The 119Sn Mössbauer spectrum of BaMgSn3 [I-4m2] was studied in r2SCAN, where its mean isomer shift against CaSnO3 or SnO2 equals 2.38 mm/s. Within r2SCAN, the 119Sn Mössbauer resonance in Sc<sub>2</sub>Ti<sub>3</sub>Sn<sub>4</sub> [P2<sub>1</sub>/c, #14] is found to have a mean isomer shift against CaSnO3 or SnO2 of 1.78 mm/s. The 119Sn Mössbauer spectrum of Ir7Sn4B3 [P63/m] was studied in r2SCAN, where its mean isomer shift against CaSnO3 or SnO2 equals 1.61 mm/s. Within r2SCAN, the 119Sn Mössbauer resonance in Mg<sub>4</sub>RhIrSn<sub>2</sub> [P-6m2, #187] is found to have a mean isomer shift against CaSnO3 or SnO2 of 1.66 mm/s. The 119Sn Mössbauer resonance in CaRh<sub>2</sub>Sn<sub>4</sub> [Pnma, #62] was studied in r2SCAN, where its mean isomer shift against CaSnO3 or SnO2 equals 1.89 mm/s. The 119Sn Mössbauer resonance in BaMg<sub>2</sub>Sn<sub>4</sub> [Immm, #71] was studied in r2SCAN, where its mean isomer shift against CaSnO3 or SnO2 equals 2.25 mm/s. Within r2SCAN, the 119Sn Mössbauer resonance in BaSn<sub>4</sub> [Cmcm, #63] is found to have a mean isomer shift against CaSnO3 or SnO2 of 2.53 mm/s. The 119Sn Mössbauer spectrum of Sr2ScPd4Sn3 [P-4m2] was studied in r2SCAN, where its mean isomer shift against CaSnO3 or SnO2 equals 1.74 mm/s. Within r2SCAN, the 119Sn Mössbauer resonance in ZnMnSn<sub>2</sub>O<sub>6</sub> [R3, #146] is found to have a mean isomer shift against CaSnO3 or SnO2 of 0.25 mm/s. The 119Sn Mössbauer resonance in Li<sub>4</sub>Sn<sub>3</sub>V<sub>5</sub>O<sub>16</sub> [P1, #1] was studied in r2SCAN, where its mean isomer shift against CaSnO3 or SnO2 equals 0.31 mm/s. The 119Sn Mössbauer resonance in In<sub>5</sub>GaSn<sub>4</sub> [P4/mmm, #123] was studied in r2SCAN, where its mean isomer shift against CaSnO3 or SnO2 equals 2.81 mm/s. The 119Sn Mössbauer spectrum of Nb12CuSn3 [Pmmm] was studied in r2SCAN, where its mean isomer shift against CaSnO3 or SnO2 equals 1.42 mm/s. Within r2SCAN, the 119Sn Mössbauer resonance in Ca<sub>2</sub>MgPt<sub>4</sub>Sn<sub>3</sub> [P-4m2, #115] is found to have a mean isomer shift against CaSnO3 or SnO2 of 1.60 mm/s. The 119Sn Mössbauer resonance in Pt<sub>12</sub>ZnSn<sub>3</sub> [P4/mmm, #123] was studied in r2SCAN, where its mean isomer shift against CaSnO3 or SnO2 equals 1.44 mm/s. The 119Sn Mössbauer resonance in Ca<sub>2</sub>Cu<sub>4</sub>Sn<sub>3</sub>Ge [P-4m2, #115] was studied in r2SCAN, where its mean isomer shift against CaSnO3 or SnO2 equals 1.86 mm/s. Within r2SCAN, the 119Sn Mössbauer resonance in Ca<sub>3</sub>Mg<sub>2</sub>Sn<sub>4</sub> [C2/m, #12] is found to have a mean isomer shift against CaSnO3 or SnO2 of 1.98 mm/s. The 119Sn Mössbauer resonance in Ca<sub>3</sub>Zn<sub>8</sub>Sn<sub>3</sub> [Immm, #71] was studied in r2SCAN, where its mean isomer shift against CaSnO3 or SnO2 equals 2.16 mm/s. The 119Sn Mössbauer resonance in Mg<sub>2</sub>NiSn<sub>2</sub> [C2/m, #12] was studied in r2SCAN, where its mean isomer shift against CaSnO3 or SnO2 equals 1.94 mm/s. The 119Sn Mössbauer spectrum of Ba2Pt4InSn3 [P-4m2] was studied in r2SCAN, where its mean isomer shift against CaSnO3 or SnO2 equals 1.79 mm/s. The 119Sn Mössbauer resonance in BaAg<sub>3</sub>Sn<sub>2</sub> [C2/m, #12] was studied in r2SCAN, where its mean isomer shift against CaSnO3 or SnO2 equals 2.01 mm/s. The 119Sn Mössbauer resonance in Sr<sub>2</sub>AgAu<sub>3</sub>Sn<sub>4</sub> [P-4m2, #115] was studied in r2SCAN, where its mean isomer shift against CaSnO3 or SnO2 equals 2.03 mm/s. Within r2SCAN+rVV10, the 119Sn Mössbauer spectrum of SnS2 [R-3m] is found to have a mean isomer shift against CaSnO3 or SnO2 of 1.08 mm/s. Within r2SCAN, the 119Sn Mössbauer resonance in InSn<sub>3</sub> [P2<sub>1</sub>/m, #11] is found to have a mean isomer shift against CaSnO3 or SnO2 of 2.72 mm/s. Within r2SCAN, the 119Sn Mössbauer resonance in ZrTiCu<sub>2</sub>Sn<sub>4</sub> [P4mm, #99] is found to have a mean isomer shift against CaSnO3 or SnO2 of 1.87 mm/s.